Calculated properties

an extra Cd atom in hydrogenated amorphous silicon carbonitride (SiCN:H) with 39% H, charge 0, mean over cells by r²SCAN+rVV10 on r²SCAN geometries (remark: not checked against measurements; the glass is a bond-switching model) => activation barrier for moving 10 Å from the ground-state site 0.94 eV
amorphous SiO$_2$ with 4.1 OH per 100 Å² of surface, reaction Ru(C6H6)(chd) → Ru(C6H6)* + chd (Ru(C6H6)(chd) = (benzene)(1,3-cyclohexadiene)ruthenium) at a full inhibitor layer of (dimethylamino)trimethylsilane (bound by SiMe3(NMe2) + H* → SiC3H9* + C2H7N; 2.8 per nm²), A = 1.45 nm² per cell by ωB97M-V//r²SCAN+rVV10 (remark: not checked against measurements; a higher saddle may lie on the way; from a constrained structure, not a true saddle; one patch of a glass that a learned potential made; the constraint may raise the top; the slab has a lower form; the true top may be higher) => E$_{TS}$ relative to the separated reactants 3.67 eV, energy barrier with respect to the adsorbed state 4.44 eV, transition-state energy difference between the inhibited and uninhibited surfaces (inhibited − uninhibited, each at its best site) 2.93 eV